a free-standing (001) film of 8 cation layers cut from monoclinic (P21/c) ZrO2, with 2 × (O replaced by 2 F) on each face per 27 Å² cell / r2SCAN+rVV10 (remark: not checked against measurements) / effective coordination number in cation layer 1 (counted from the surface, mean of both faces) 6.6 / effective coordination number in cation layer 2 (counted from the surface, mean of both faces) 6.8 / effective coordination number in cation layer 3 (counted from the surface, mean of both faces) 6.8 / effective coordination number in cation layer 4 (counted from the surface, mean of both faces) 6.8
slab model of the tetragonal Hf0.5Zr0.5O2 (110) surface (P42/nmc, free-standing, 6 cation layers), planes indexed in a 3.6 × 3.6 × 5.2 Å lattice, alternating hafnium and zirconium planes, 2 F replacing oxygen at each of 2 site(s) per 26 Å² per face / r2SCAN+rVV10 (remark: not checked against measurements; it may have no barrier to the lower form; only metastable) / effective coordination number in cation layer 1 (counted from the surface, mean of both faces) 6.9 / effective coordination number in cation layer 2 (counted from the surface, mean of both faces) 6.6 / effective coordination number in cation layer 3 (counted from the surface, mean of both faces) 6.7
isolated slab with 6 metal-atom layers built from bulk antipolar Pbca HfO2 in the (001) orientation, Miller indices referred to a 10.0 × 5.2 × 5.0 Å cell, NH substituted for O, 2 per 52 Å² surface cell on each side / r2SCAN+rVV10 (remark: not checked against measurements) / effective coordination number in cation layer 1 (counted from the surface, mean of both faces) 5.8 / effective coordination number in cation layer 2 (counted from the surface, mean of both faces) 6.7 / effective coordination number in cation layer 3 (counted from the surface, mean of both faces) 6.8